Calculated properties

crystal & space group & case & theory & binding energy of the lowest direct exciton [eV] & energy of the lowest bright exciton [eV] & refractive index at 589 nm with excitons \\
\hline
MgAgCl$_{3}$ & R$\bar{3}$ & +4.5% equibiaxial strain in (0001), other strain components zero & HSE06+BSE & 0.774 & 3.896 & 1.921 \\